First-principles data

Experimentally, AgAlTe2 (I-42d) has a band gap of 2.35 eV (chalcopyrite). With DD-RSH-CAM with spin-orbit coupling, we obtain for chalcopyrite AgAlTe$_{2}$ a computed bandgap of 2.3 eV. With a hydrogen-like model (on r²SCAN+rVV10's band mass), we obtain for thallium at the mercury position in ordered Hg$_{0.4}$Cd$_{0.6}$Se$_{0.2}$S$_{0.8}$ [I$\bar{4}$m2] (remark: a hydrogen-like estimate) a defect donor level below the conduction band edge of 0.01 eV and an ionisation energy of the defect's deepest level with respect to the closer band edge of 0.01 eV. Calculations on TlBSe$_{3}$ [Cc] with HSE06 with spin-orbit coupling where it matters, at 300 K yield a density of states effective mass of holes calculated with the HSE06 hybrid functional of 1.25 m0. With rev-vdW-DF2, we obtain for the (0001) surface plane of ScIn$_{2}$Se$_{4}$ [R$\bar{3}$m] an electron work function of 4.3 eV. Calculations on the (20-1) surface of Na2SrMnV2O8 [P21/c] with r²SCAN+U yield a surface energy σ of 0.7 J m⁻². Calculations on Pt8Pb [C2/m] (no spin) with r2SCAN meta-GGA yield a cell volume per atom of 16 Å³ per atom. With r2SCAN meta-GGA, we obtain for Cu$_{2}$NiSnO$_{4}$ [C2/m] a largest atom-resolved magnetic moment of 1.63 μB, a μ$_{0M}$ of 0.00 T and an energy advantage of parallel spin alignment over the best alternative arrangement of -7 meV per magnetic atom. Calculations on the (001) surface plane of MgCuGa [Amm2] with the study of adsorption in HSE06+D4 (starting from r²SCAN's structures) (remark: on one of two sides that nearly tie) yield a ΔE$_{ads}$ of Cl (HSE06-D4) of -1.77 eV.